MoTa4S10 (Cmcm, #63) by r2SCAN+rVV10 (remark: the magnetic order is undecided) -> net magnetic moment μ 0.13 μB/atom
grattarolaite (Fe3O7P) by r2SCAN+U -> density ρ 4.03 g/cm³, formation energy ΔE_cp relative to the most competing phases 6 meV per atom [experiment: density = 4.06 g/cm³ (single crystal, 298 K, X-ray diffraction)]
CdMnTeO6 (P312) by r2SCAN+U -> density ρ 6.05 g/cm³, formation energy ΔE_cp relative to the most competing phases -58 meV per atom
SbS2 (C2/m, #12) by rev-vdW-DF2 -> net magnetic moment μ 0.00 μB/atom
Be3SrO4 (P-62c, #190) by r2SCAN+rVV10 -> K_0 150 GPa
Hg2Sr3 (P4/mbm, #127) by RPBE (remark: relaxed again to a volume 9% larger than its try's) -> hydrogen adsorption energy calculated with the RPBE functional -0.46 eV, adsorption energy of OOH calculated with the RPBE functional 1.45 eV, RPBE adsorption energy difference ΔE_H − ΔE_OOH -1.91 eV
vanadium monoarsenide (Fm-3m, #225), ISPIN = 1 by r2SCAN -> heat of formation -0.20 eV atom⁻¹
MnCaC (P4/nmm, #129) by r2SCAN+rVV10 -> net magnetic moment μ 0.00 μB/atom
ZnMg3Y4 (P4/mmm, #123) by r2SCAN+rVV10 -> atomic volume 26.1 Å^3/atom
Pt4Zr3Sb4 (I-42m, #121), (100) slab by r2SCAN -> ΔE_H* (r2SCAN) -0.65 eV, r2SCAN-calculated adsorption energy E_ads for CO -1.60 eV, E_ads(H) − E_ads(CO) (r²SCAN) 0.95 eV
NiZr6Sb2 (P-62m, #189) by r2SCAN -> density ρ 7.34 g/cm³, formation energy ΔE_cp relative to the most competing phases -46 meV per atom, cohesive energy of the solid 5.53 eV atom⁻¹, density of states at the Fermi energy 0.73 per eV per atom
MoTa5 (P4/mmm, #123), (102) slab by r2SCAN -> work function Φ 4.44 eV
Mg4ZnS5 (I-4) by r2SCAN -> heat of formation -1.51 eV atom⁻¹
V5C2 (C2/c, #15) by OFR2 -> net magnetic moment μ 0.00 μB/atom
In15Sc16BiO48 (R3, #146) by G0W0 with spin-orbit coupling -> computed E_g 4.10 eV
DyNi4As2 (P42/mnm) by r2SCAN -> atomic volume 13.8 Å^3/atom